{"compound": "ZrSi2", "space_group": "Cmcm", "system": "(010) facet, C49 structure, axes c < a < b, 22.3 Å slab, with a stepped cut in a cell of 3.67 × 7.37 Å, on one of the slab's two faces, for the Si atom 1.84 Å below the outermost atom", "method": "r²SCAN", "Bader charge [e]": -0.93, "shortest Si-Si distance [Å]": 2.452}